DFT results

With DFT (r2SCAN), we obtain for LaPd₄Zn₆ [No. 187] a lightness (L*) of 89, an a* value of 0.00, a b* of 16 and a C* value in CIELAB color space of 16. Calculations on Sc₅S₇ [No. 12] with DFT (r2SCAN) yield a lightness (L*) of 56, an a* value of 0.00, a b* of -11 and a C* value in CIELAB color space of 11. With DFT (r2SCAN), we obtain for Ba₂PdCu₃Sn₄ [No. 115] a lightness (L*) of 75, an a* value of 11, a b* of 9 and a C* value in CIELAB color space of 15. With DFT (r2SCAN), we obtain for Sr2Zn5Al3 [P-4m2] a lightness (L*) of 81, an a* value of 4, a b* of 0.00 and a C* value in CIELAB color space of 4. With r2SCAN+rVV10, we obtain for La₄PtSe₂S [No. 10] a lightness (L*) of 50, an a* value of 22, a b* of -5 and a C* value in CIELAB color space of 22. With DFT (r2SCAN), we obtain for AcRhSbO [No. 129] a lightness (L*) of 69, an a* value of 2, a b* of 11 and a C* value in CIELAB color space of 11. Calculations on Y₂Au₃Zn₄Ga [No. 115] with DFT (r2SCAN) yield a lightness (L*) of 81, an a* value of 6, a b* of 15 and a C* value in CIELAB color space of 16. With DFT (r2SCAN), we obtain for LaPdGeSi₂ [No. 107] a lightness (L*) of 79, an a* value of 1, a b* of 1 and a C* value in CIELAB color space of 1.